Al6AuBa (P4/mmm), neutral missing Al atom (9-fold site), 32-atom cell / DFT-HSE06 / DOS near E_F (about ±0.4 eV): 0.243 states/eV per atom
BeP2(001) surface (P41212), 17.0 Å film / DFT-HSE06 / avg. NN distance r_NN: 2.138 Å / film thickness measured between the outermost atomic centers: 15.58 Å / minimum distance between any two atoms: 2.102 Å
ordered In0.125Ga0.875Te0.25Se0.75 (P3m1), neutral interstitial H, 48-atom cell, from the pure elements / DFT (LDA) (remark: doubtful: it includes the strain energy of another functional's geometry) / formation enthalpy: 1.29 eV
HfTi2VN4 (P4mm), neutral N vacancy (next to 1 Hf, 1 Ti and 4 V), 32-atom cell, from the pure elements / DFT-PBEsol (remark: doubtful: the cells may be in different spin or electronic states, so their differences needn't come from the stated change) / formation enthalpy: 1.80 eV